First-principles data

Formula & Space group & Method & Remark & Result \\
\hline
Ir7Al & Fm-3m & PBEsol & - & room-temperature resistivity 8.8 μΩ-cm \\
PtNi3Se6 & R3, #146 & PBEsol & - & lowest optical-branch frequency at the BZ center (negative for an imaginary mode) 96.90 cm^-1 \\
SrAgLiSi2 & I-4m2 & PBEsol & - & formation energy per atom -0.38 eV per atom \\
Ti3ReCo2 & P4/mmm, #123 & r²SCAN+rVV10 & - & density of states within about 0.2 eV of the Fermi energy 0.682 states/eV per atom \\
MgZn2S2Te & Imm2 & PBEsol & - & hole effective mass mh* harmonically averaged over directions 0.558 m0; shear modulus (VRH average) 22.27 GPa; VRH Young's modulus 59.48 GPa; Poisson's ratio (Hill) 0.336; isotropic aggregate VP 4.660 km s⁻¹ \\
MnRhPtZn & F-43m, #216 & PBEsol & - & density of states within about 0.2 eV of the Fermi energy 0.532 states/eV per atom; average Fermi velocity 2.563 10⁵ m/s; spin polarization near the Fermi level 70.74 %; shear modulus (VRH average) 84.06 GPa; VRH Young's modulus 221.8 GPa; C11 265.9 GPa \\
BaSrLa4Mg2O10 & I422, #97 & SevenNet-l3i5+D3(BJ) (machine-learned potential) & - & C44 60.00 GPa; Poisson's ratio (Hill) 0.271; isotropic aggregate VP 5.526 km s⁻¹; S-wave velocity of the polycrystalline material 3.098 km s⁻¹; elastic Debye temperature θD 415.3 K \\
MoNi2 & Fd-3m, #227 & PBEsol & without LO-TO splitting & highest Γ-point phonon frequency 438 cm^-1 \\